First-principles data

We ran r2SCAN meta-GGA on Ca on Al's site next to a vacancy of N in wurtzite AlN in P63mc (charge +2) (remark: such values missed their lab check, which had only other elements) and found that its initial-state Al 2p binding-energy shift from the perfect crystal (mean over 2 atoms 2.8 Å from the defect's centre) is 1.74 eV, its initial-state Al 2p binding-energy shift from the perfect crystal (one atom 2.9 Å from the defect's centre) is 1.39 eV and its initial-state Al 2p binding-energy shift from the perfect crystal (mean over 2 atoms 3.3 Å from the defect's centre) is 0.47 eV.
When the C(Al)–Si(Al) complex in alpha-Al2O3 in R-3c (in the q = 0 charge state) is calculated with r2SCAN meta-GGA (remark: such values missed their lab check, which had only other elements), the initial-state Al 2p binding-energy shift from the perfect crystal (one atom 2.6 Å from the defect's centre) is 0.19 eV and the initial-state Al 2p binding-energy shift from the perfect crystal (one atom 3.9 Å from the defect's centre) is 0.01 eV.